DFT results

trigonal CaPd2AgZn2 [P-3m1] / r2SCAN / lowest Γ-point phonon frequency excluding acoustic modes (imaginary reported as negative) 67.93 1/cm
trigonal bismuth oxyfluoride [P3m1] / vdW-DF3-opt2 / lowest Γ-point phonon frequency excluding acoustic modes (imaginary reported as negative) 120.4 1/cm